SG4 run on Ge1 O10 Si1 Sn2 Zn2 in No. 5 finished: ΔE_mix vs. C2/c ZnSnGeO5 and C2/c ZnSnSiO5 = 3.229 meV atom⁻¹